The (100) surface of TlCuHfSe3 (Cmcm) (atoms: as cut) was studied in r²SCAN+rVV10, where its semilocal ionization energy equals 4.28 eV and its depth of the conduction band minimum below the vacuum level in semilocal DFT equals 3.58 eV.

Within r²SCAN+rVV10, the (100) surface of Li2BaPbS4 (I-42m) is found to have a semilocal ionization energy of 6.60 eV and a depth of the conduction band minimum below the vacuum level in semilocal DFT of 4.91 eV.